DFT results

* Sr2Cu2ZrS5 (space group C2/m), electrons: HSE06 + spin-orbit coupling (PF/τ)_max (300 K, abs(S) ≥ 100 μV/K) 5.4 ×10¹⁰ W/(m K² s)
* Cd2ZnS3 (space group Imm2), electrons: r2SCAN + spin-orbit coupling maximum PF/τ at 300 K 1.6 ×10¹⁰ W/(m K² s), maximum PF/τ at 600 K 4.5 ×10¹⁰ W/(m K² s), maximum PF/τ at 900 K 8.1 ×10¹⁰ W/(m K² s)
* ZnP (space group Pbca), holes: HSE06 + spin-orbit coupling maximum PF/τ at 300 K 6.7 ×10¹⁰ W/(m K² s), maximum PF/τ at 600 K 17 ×10¹⁰ W/(m K² s), maximum PF/τ at 900 K 30 ×10¹⁰ W/(m K² s)
* orthorhombic AgLaSSrTe2 (space group Cmcm), n-type carriers: HSE06 + spin-orbit coupling maximum PF/τ at 300 K 3.4 ×10¹⁰ W/(m K² s), maximum PF/τ at 600 K 10 ×10¹⁰ W/(m K² s), maximum PF/τ at 900 K 20 ×10¹⁰ W/(m K² s)
* hexagonal aluminum telluride (AlTe) (space group P63/mmc), n-type carriers: r2SCAN + spin-orbit coupling (remark: The undoped crystal's own electrons and holes change the coefficient by 10 μV/K or more up to 10¹⁸ per cm³ at 900 K, and the second set's often at heavier doping and lower temperature too. Those values hang on the gap, and on giving electrons and holes the same relaxation time. r2SCAN usually makes a gap too narrow. HSE06 gives these bands a gap of 1.38 eV) maximum PF/τ at 300 K 20 ×10¹⁰ W/(m K² s), maximum PF/τ at 600 K 47 ×10¹⁰ W/(m K² s), maximum PF/τ at 900 K 73 ×10¹⁰ W/(m K² s)
* rhombohedral potassium beryllium phosphide (K4BeP2) (space group R-3m), free holes: HSE06 + spin-orbit coupling maximum PF/τ at 300 K 19 ×10¹⁰ W/(m K² s), maximum PF/τ at 600 K 21 ×10¹⁰ W/(m K² s), maximum PF/τ at 900 K 21 ×10¹⁰ W/(m K² s)
* trigonal calcium zinc oxide (CaZn7O8) (space group P3m1), free holes: HSE06 + spin-orbit coupling maximum PF/τ at 300 K 16 ×10¹⁰ W/(m K² s), maximum PF/τ at 600 K 36 ×10¹⁰ W/(m K² s), maximum PF/τ at 900 K 45 ×10¹⁰ W/(m K² s)
* monoclinic strontium niobium vanadium oxide (SrNb2V2O11) (space group Cm), free holes: r2SCAN + spin-orbit coupling maximum PF/τ at 300 K 9.2 ×10¹⁰ W/(m K² s), maximum PF/τ at 600 K 21 ×10¹⁰ W/(m K² s), maximum PF/τ at 900 K 28 ×10¹⁰ W/(m K² s)
* orthorhombic AsCdPSn (space group I212121), n-type carriers: HSE06 + spin-orbit coupling (PF/τ)_max (900 K, abs(S) ≥ 100 μV/K) 4.6 ×10¹⁰ W/(m K² s)
* orthorhombic yttrium silver selenide (YAgSe2) (space group P212121), free holes: r2SCAN + spin-orbit coupling (PF/τ)_max (600 K, abs(S) ≥ 100 μV/K) 7.9 ×10¹⁰ W/(m K² s)
* triclinic C20H26O16Zn2 (space group P-1), n-type carriers: r2SCAN + spin-orbit coupling maximum PF/τ at 300 K 4.9 ×10¹⁰ W/(m K² s), maximum PF/τ at 600 K 4.9 ×10¹⁰ W/(m K² s), maximum PF/τ at 900 K 4.0 ×10¹⁰ W/(m K² s)
* Cd3ZnO4 (space group Cmmm), holes: HSE06 + spin-orbit coupling maximum PF/τ at 300 K 32 ×10¹⁰ W/(m K² s), maximum PF/τ at 600 K 88 ×10¹⁰ W/(m K² s), maximum PF/τ at 900 K 130 ×10¹⁰ W/(m K² s)
* monoclinic H6O6Sr2Zn (space group P21/c), n-type carriers: r2SCAN + spin-orbit coupling maximum PF/τ at 300 K 2.7 ×10¹⁰ W/(m K² s), maximum PF/τ at 600 K 7.4 ×10¹⁰ W/(m K² s), maximum PF/τ at 900 K 13 ×10¹⁰ W/(m K² s)
* OII-HfO2, n-type carriers: r2SCAN + spin-orbit coupling maximum PF/τ at 300 K 4.7 ×10¹⁰ W/(m K² s), maximum PF/τ at 600 K 12 ×10¹⁰ W/(m K² s), maximum PF/τ at 900 K 21 ×10¹⁰ W/(m K² s)
* cubic barium lanthanum gold oxide (Ba2LaAuO6) (space group Fm-3m), n-type carriers: r2SCAN + spin-orbit coupling maximum PF/τ at 300 K 35 ×10¹⁰ W/(m K² s), maximum PF/τ at 600 K 60 ×10¹⁰ W/(m K² s), maximum PF/τ at 900 K 80 ×10¹⁰ W/(m K² s)
* Rb2LiDyBr6 (space group Fm-3m), electrons: r2SCAN + spin-orbit coupling (PF/τ)_max (300 K, abs(S) ≥ 100 μV/K) 13 ×10¹⁰ W/(m K² s)